Simulation summary

When Ca3Nb3Ir6AlZn2 [F222] is calculated with r²SCAN-L (remark: doubtful: it includes the strain energy of another functional's geometry), the formation energy is -0.56 eV atom⁻¹.
We ran GGA-PBEsol on trigonal RbCdInI6 [#149] and found that its formation energy is -0.92 eV atom⁻¹.
When BaZnInGa2 [Imm2] is calculated with mBEEF (remark: doubtful: it includes the strain energy of another functional's geometry), the formation energy is -0.43 eV atom⁻¹.
We ran HSE on Cd2Hg2SeTe3 [P-4m2] and found that its formation energy is -0.47 eV atom⁻¹.